Computed values

Crystal	Symmetry	System	Functional	Workfunction [eV]
(101)-oriented LaRhBi₂ surface	P4/nmm	-	r2SCAN+rVV10	4.10
(100)-oriented Mg₅Ru surface	C2/m	-	DFT-r2SCAN	3.17
(2-1-11)-oriented Hg₃AsF₆ surface	P-31m	-	r2SCAN+rVV10	5.23
(0001)-oriented Cu₂Sn surface	P6₃/mmc	-	r2SCAN+rVV10	4.32
(20-1)-oriented LiMg₃Ga₃ surface	C2/m	-	DFT-r2SCAN	3.38
(31-1)-oriented Ho₅CuS₄ surface	C2/m	-	DFT-r2SCAN	2.78
(111)-oriented TiTa₄B₆ surface	Cmmm	-	DFT-r2SCAN	4.34
(20-21)-oriented Zr₆N surface	P-31m	-	DFT-r2SCAN	3.20
(332)-oriented Zr₄NiCu surface	I422	spin-paired calculation	DFT-r2SCAN	3.82
(10-14)-oriented CaGdO₂ surface	R-3m	-	DFT-r2SCAN	2.91
(100)-oriented Sr₃AgZn surface	P2₁/m	-	DFT-r2SCAN	2.67
(10-10)-oriented TiP-type HfAs surface	-	-	DFT-r2SCAN	4.08
NaGd4S5	Immm	(105) surface	DFT-r2SCAN	2.40
(201)-oriented DyNi₄Si surface	Cmmm	spin-paired calculation	DFT-r2SCAN	4.25
(10-10)-oriented ordered PdIn₀.₅Ga₀.₅ surface	P6₃/mmc	-	DFT-r2SCAN	4.11
(110)-oriented LaPdSi₂ surface	Cmcm	-	DFT-r2SCAN	2.85